Computed values

Crystal  Symmetry  System  Theory  Result
Ba3ScRhO6  R-3c  at 600 kelvin  r²SCAN  median heat-carrier speed in the least thermally conductive direction 2.0 km/s; median phonon lifetime (heat-carrying modes, minimum-κ direction) 6.9 ps
ZrCl3  C2/m  at 300 kelvin  r2SCAN+rVV10  median heat-carrier speed in the least thermally conductive direction 1.2 km/s; median phonon lifetime (heat-carrying modes, minimum-κ direction) 10 ps
ZnAl4O7  C2/c  at 300 kelvin  r²SCAN  median speed of the phonons responsible for heat conduction along the easiest heat-flow direction 3.9 km/s; median lifetime of phonons carrying heat along the best-conducting direction 13 ps
AgIn5Te8  P-42m  at 300 kelvin  r2SCAN+rVV10  median speed of the phonons responsible for heat conduction along the easiest heat-flow direction 0.91 km/s; median lifetime of phonons carrying heat along the best-conducting direction 22 ps
Pd(SeO3)2  P21/c  at 300 K  r²SCAN  median speed of the phonons responsible for heat conduction along the easiest heat-flow direction 2.2 km/s; median lifetime of phonons carrying heat along the best-conducting direction 24 ps
BaNi(PO4)2  P-3  at 300 kelvin  r2SCAN+U  median speed of the phonons responsible for heat conduction along the easiest heat-flow direction 2.4 km/s; median lifetime of phonons carrying heat along the best-conducting direction 4.4 ps
SmBi2O4I  P4/mmm  at 600 kelvin  r²SCAN  median speed of the phonons responsible for heat conduction along the easiest heat-flow direction 1.7 km/s; median lifetime of phonons carrying heat along the best-conducting direction 4.2 ps
Cu2O  I41/amd  at 300 K  r²SCAN  median heat-carrier speed in the least thermally conductive direction 1.3 km/s; median phonon lifetime (heat-carrying modes, minimum-κ direction) 7.5 ps
SnTeSe4  C2/m  at 600 kelvin  r2SCAN+rVV10  median speed of the phonons responsible for heat conduction along the easiest heat-flow direction 1.8 km/s; median lifetime of phonons carrying heat along the best-conducting direction 6.7 ps
α-Mn2GeO4  -  at 300 kelvin  r2SCAN+U  median heat-carrier speed in the least thermally conductive direction 2.1 km/s; median phonon lifetime (heat-carrying modes, minimum-κ direction) 8.2 ps
MgTe  R-3m  at 300 K  r2SCAN+rVV10  median speed of the phonons responsible for heat conduction along the easiest heat-flow direction 1.5 km/s; median lifetime of phonons carrying heat along the best-conducting direction 29 ps
YMoN3  Ama2  at 300 kelvin  r²SCAN  median speed of the phonons responsible for heat conduction along the easiest heat-flow direction 3.1 km/s; median lifetime of phonons carrying heat along the best-conducting direction 6.0 ps
Sr2AlSbTe5  Cmc2_1  at 300 kelvin  r2SCAN+rVV10  median heat-carrier speed in the least thermally conductive direction 1.1 km/s; median phonon lifetime (heat-carrying modes, minimum-κ direction) 12 ps
AgAsSeO6  P312  at 600 kelvin  r²SCAN  median heat-carrier speed in the least thermally conductive direction 2.0 km/s; median phonon lifetime (heat-carrying modes, minimum-κ direction) 2.1 ps
Ca3Al2As4  Pnnm  at 300 kelvin  r²SCAN  median speed of the phonons responsible for heat conduction along the easiest heat-flow direction 2.1 km/s; median lifetime of phonons carrying heat along the best-conducting direction 9.1 ps
ScPSe4  C2/m  at 300 kelvin  r2SCAN+rVV10  median speed of the phonons responsible for heat conduction along the easiest heat-flow direction 1.3 km/s; median lifetime of phonons carrying heat along the best-conducting direction 9.3 ps
K2CuTaSe4  Fddd  at 300 kelvin  r2SCAN+rVV10  median speed of the phonons responsible for heat conduction along the easiest heat-flow direction 1.6 km/s; median lifetime of phonons carrying heat along the best-conducting direction 2.7 ps
ErBi2O4Cl  P4/mmm  at 300 K  r²SCAN  median speed of the phonons responsible for heat conduction along the easiest heat-flow direction 2.0 km/s; median lifetime of phonons carrying heat along the best-conducting direction 11 ps
MgAs2O6  P6_3/mcm  at 300 kelvin  r²SCAN  median heat-carrier speed in the least thermally conductive direction 5.0 km/s; median phonon lifetime (heat-carrying modes, minimum-κ direction) 6.2 ps
WTe2  R3m  at 300 kelvin  r2SCAN+rVV10  median heat-carrier speed in the least thermally conductive direction 0.95 km/s; median phonon lifetime (heat-carrying modes, minimum-κ direction) 150 ps
CuSeO3  P2_1/c  at 300 kelvin  r2SCAN+rVV10  median heat-carrier speed in the least thermally conductive direction 1.4 km/s; median phonon lifetime (heat-carrying modes, minimum-κ direction) 16 ps
KCuTe  P63/mmc  at 300 K  r2SCAN+rVV10  median speed of the phonons responsible for heat conduction along the easiest heat-flow direction 1.8 km/s; median lifetime of phonons carrying heat along the best-conducting direction 9.5 ps
FeBr3  R-3  at 300 kelvin  r2SCAN+U+rVV10  median speed of the phonons responsible for heat conduction along the easiest heat-flow direction 1.4 km/s; median lifetime of phonons carrying heat along the best-conducting direction 9.9 ps
Th2N2Se  P-3m1  at 300 K  r²SCAN  median heat-carrier speed in the least thermally conductive direction 1.6 km/s; median phonon lifetime (heat-carrying modes, minimum-κ direction) 32 ps
VBr3  P-1  at 600 kelvin  r2SCAN+U+rVV10  median speed of the phonons responsible for heat conduction along the easiest heat-flow direction 1.5 km/s; median lifetime of phonons carrying heat along the best-conducting direction 4.0 ps
SrCaZnP2  Cmc2_1  at 300 kelvin  r²SCAN  median speed of the phonons responsible for heat conduction along the easiest heat-flow direction 2.0 km/s; median lifetime of phonons carrying heat along the best-conducting direction 5.7 ps
LiCo2O4  P2/m  at 600 K  r2SCAN+U  median speed of the phonons responsible for heat conduction along the easiest heat-flow direction 4.1 km/s; median lifetime of phonons carrying heat along the best-conducting direction 1.3 ps
ordered W0.5Mo0.5TeSe  P-6m2  at 600 kelvin  r2SCAN+rVV10  median speed of the phonons responsible for heat conduction along the easiest heat-flow direction 2.1 km/s; median lifetime of phonons carrying heat along the best-conducting direction 18 ps
ScSbSe3  P21/m  at 300 K  r2SCAN+rVV10  median heat-carrier speed in the least thermally conductive direction 1.3 km/s; median phonon lifetime (heat-carrying modes, minimum-κ direction) 110 ps
DyBi2O4Br  P4/mmm  at 600 K  r²SCAN  median heat-carrier speed in the least thermally conductive direction 1.6 km/s; median phonon lifetime (heat-carrying modes, minimum-κ direction) 22 ps
YbBi2O4Cl  P4/mmm  at 600 kelvin  r²SCAN  median heat-carrier speed in the least thermally conductive direction 1.4 km/s; median phonon lifetime (heat-carrying modes, minimum-κ direction) 15 ps
Ba3(VO)2(PO4)4  P-1  at 300 kelvin  r²SCAN  median speed of the phonons responsible for heat conduction along the easiest heat-flow direction 1.5 km/s; median lifetime of phonons carrying heat along the best-conducting direction 0.94 ps